DFT results

Crystal & Symmetry & System & Theory & Remark & Result \\
\hline
Li2 Nb1 O6 Ta1 & R-3 & +2% uniaxial deformation along [11-20], cell otherwise fixed & MACE-MPA-0 (machine-learned potential) & - & E_strain 3.576 meV atom⁻¹; σ_uniaxial (tensile > 0) 5.134 GPa \\
tausonite (strontium titanate) & - & - & LDA & doubtful & wavenumber of the lowest-lying optical phonon at the Brillouin zone centre (negative if imaginary) 48.00 1/cm \\